1. Th2B2C3(111) surface (C2/m): r2SCAN surface formation energy 1.36 J/m^2
2. Ti5Sn (P21/m): r2SCAN modulus of rigidity 51 GPa, Young's modulus 132 GPa
3. Zr6Rh7Al16 (Fm-3m): r2SCAN theoretical density 6.11 g/cm³, energy above the lowest-energy combination of other phases -17 meV atom⁻¹, cohesive energy of the solid 5.37 eV atom⁻¹, DOS at the Fermi level 0.49 per eV per atom
4. Na3AlH6 (P21/c), (010) surface: r2SCAN surface formation energy 0.47 J/m^2
5. Ba3Si4P6 (P21/m): r2SCAN modulus of rigidity 34 GPa, Young's modulus 85.7 GPa
6. Ca2ZnSn3 (P63/mmc): r2SCAN modulus of rigidity 28 GPa, Young's modulus 68 GPa
7. NbVB4 (P6/mmm): r2SCAN+DMFT at 600 K with a fixed double counting, paramagnetic band gap of the paramagnetic state from DMFT 0.0 eV, effective mass enhancement from dynamical mean-field theory 1.17, coefficient of the T-linear electronic heat capacity per formula unit in DMFT 6.1 mJ/(mol K²), maximum root-mean-square z component of the instantaneous local moment in DMFT 1.77 Bohr magnetons, largest screened local moment along one axis from paramagnetic DMFT 0.17 Bohr magnetons
8. ordered Hf0.25Ti0.75 (P6/mmm): derived from ABINIT (r2SCAN) and from the RPA on formation and cohesion (on r2SCAN's orbitals) discrepancy in energy of formation between the random-phase approximation and the exchange-correlation functional 0.045 eV atom⁻¹
9. MnV2O5 (Cmcm): HSE06 maximum local magnetic moment 4.14 Bohr magnetons, saturation magnetic polarisation Js 0.00 T, ferromagnetic stabilization energy relative to the lowest competing magnetic order -12 meV per magnetic atom
10. KTlSiSe3 (C2/m): HSE06 calculated smallest direct band-gap energy Eg,dir 2.90 eV, calculated band gap with SOC 2.45 eV
11. sodium germanate (Na2GeO3) (Cmc21): r2SCAN theoretical density 3.36 g/cm³, energy above the lowest-energy combination of other phases -60 meV atom⁻¹, cohesive energy of the solid 4.37 eV atom⁻¹; vs expt.: density 3.31 g/cm³ (295 K)
12. CaPtAl6 (P4/mmm): r2SCAN modulus of rigidity 42 GPa, Young's modulus 109 GPa
13. Li3Sc5Se8 (R-3m): r2SCAN+rVV10 bulk modulus 65 GPa
14. calcite-type vanadium borate: HSE06 calculated VBM–CBM gap 2.81 eV
15. Bi2(SO3)2(SO4) (C2/c): GW (G₀W₀@r2SCAN) calculated VBM–CBM gap 5.96 eV
16. V13Rh3 (Pm-3m): r2SCAN theoretical density 7.65 g/cm³, energy above the lowest-energy combination of other phases 20 meV atom⁻¹, cohesive energy of the solid 5.08 eV atom⁻¹, DOS at the Fermi level 0.42 per eV per atom
17. SrGe(BO3)2 (R-3): r2SCAN magnetic moment per atom 0.00 μB/atom
18. Ca2InN (Cmcm): the RPA on the bulk modulus (on r2SCAN's orbitals) bulk modulus K calculated within the RPA 47 GPa
19. MnAl2O4 spinel (Fd-3m): the RPA on formation and cohesion (on r2SCAN's orbitals) (remark: from α-Mn and O2 molecules) RPA energy of formation ΔEf -3.029 eV atom⁻¹; vs expt.: formation enthalpy -2104.6 kJ/mol (298 K)
20. AgCuIn2S4 (I-42m): HSE06 calculated smallest direct band-gap energy Eg,dir 1.15 eV, theoretical density 4.77 g/cm³, energy above the lowest-energy combination of other phases 9 meV atom⁻¹
21. zirconium nitride fluoride (ZrNF) (R-3m): r2SCAN formation energy -2.72 eV atom⁻¹
22. Sb2TeBr (R-3m): r2SCAN+rVV10 V/N 33.2 Å3/atom
23. Ru7Rh (P-6m2): r2SCAN modulus of rigidity 192.1 GPa, Young's modulus 484 GPa
24. dicopper tin trisulfide (Cu2SnS3) (Cc): r2SCAN modulus of rigidity 29 GPa, Young's modulus 78 GPa